At the r2SCAN-D4//ωB97X-D3(BJ) level, the gas-phase dissociative electron attachment e⁻ + Ge(OH)(OtBu) → Ge(OtBu)⁻ + OH (remark: not checked against measurements) shows a thermochemical threshold at 0 K of 3.62 eV.
According to ωB97M-V//ωB97X-D3(BJ), the gas-phase dissociative ionization e⁻ + PhOMe → Ph + OCH3⁺ (rearranged) + 2 e⁻ (parent molecule: anisole) has a thermochemical threshold at 0 K of 11.47 eV.
At the PBE0-D3(BJ)//ωB97X-D3(BJ) level, dissociative electron attachment to gas-phase RuO₂F yielding F⁻ and RuO₂ (remark: not checked against measurements) shows a thermochemical threshold at 0 K of 0.84 eV.
According to PBE0-D3(BJ)//ωB97X-D3(BJ), dissociative ionization of gaseous ZrCl₃(OCH₂CF₃) by electron impact to give ZrCl₃, rearranged OCH₂CF₃⁺ and 2 outgoing electrons (remark: not checked against measurements) has a thermochemical threshold at 0 K of 12.78 eV.
According to ωB97M-V//ωB97X-D3(BJ), the gas-phase dissociative ionization e⁻ + AsCl2(SH) → AsCl(SH) + Cl⁺ + 2 e⁻ (remark: not checked against measurements) has a thermochemical threshold at 0 K of 16.12 eV.
According to PBE0-D3(BJ)//ωB97X-D3(BJ), the gas-phase ion-pair formation e⁻ + GeH2(PMe3) → GeH(PMe3)⁺ + H⁻ + e⁻ (remark: not checked against measurements) has a thermochemical threshold at 0 K of 8.40 eV.
According to CCSD(T)//ωB97X-D3(BJ), the gas-phase dissociative ionization e⁻ + MoH2F3 → MoHF3 + H⁺ + 2 e⁻ (remark: not checked against measurements) has a thermochemical threshold at 0 K of 15.37 eV.
According to PBE0-D3(BJ)//ωB97X-D3(BJ), the reaction Hf(NH₂)₂(g) + e⁻ → Hf(NH₂)⁺(g) + NH₂⁻(g) + e⁻ (remark: not checked against measurements; the spin-orbit correction may lower a closed shell slightly too much) has a thermochemical threshold at 0 K of 10.06 eV.
At the ωB97M-V//ωB97X-D3(BJ) level, the ionizing electron–Ga(NCO) collision yielding NCO⁺ + Ga + 2e in the gas phase (remark: not checked against measurements) shows a thermochemical threshold at 0 K of 16.27 eV.
According to r2SCAN-D4//ωB97X-D3(BJ), the gas-phase dissociative electron attachment e⁻ + nOctSH → CH3CH2CH2CH2CH2CH2CH2⁻ + CH2SH (parent molecule: 1-octanethiol) (remark: not checked against measurements) has a thermochemical threshold at 0 K of 3.23 eV.
At the PBE0-D3(BJ)//ωB97X-D3(BJ) level, the gas-phase dissociative electron attachment e⁻ + AlH(nPr) → AlH + nPr⁻ (remark: not checked against measurements) shows a thermochemical threshold at 0 K of 2.02 eV.
According to B2GP-PLYP-D3(BJ)//ωB97X-D3(BJ), the gas-phase dissociative ionization e⁻ + Mo(C2H4) → Mo⁺ + C2H4 + 2 e⁻ (remark: not checked against measurements) has a thermochemical threshold at 0 K of 7.85 eV.
According to r2SCAN-D4//ωB97X-D3(BJ), the gas-phase DI channel e⁻ + AlCl₂(OSiH₃) → 2e⁻ + AlCl(OSiH₃)⁺ + Cl (remark: not checked against measurements) has a thermochemical threshold at 0 K of 12.53 eV.
At the r2SCAN-D4//ωB97X-D3(BJ) level, the gas-phase dissociative electron attachment e⁻ + RuO2F2 → RuO2F + F⁻ (remark: not checked against measurements) shows a thermochemical threshold at 0 K of 0.08 eV.
According to PBE0-D3(BJ)//ωB97X-D3(BJ), the gas-phase DI channel e⁻ + SiClI → 2e⁻ + SiI⁺ + Cl (remark: not checked against measurements) has a thermochemical threshold at 0 K of 11.59 eV.
According to r2SCAN-D4//ωB97X-D3(BJ), the gas-phase dissociative electron attachment e⁻ + Cu(OEt) → Cu + OEt⁻ (remark: not checked against measurements) has a thermochemical threshold at 0 K of 0.99 eV.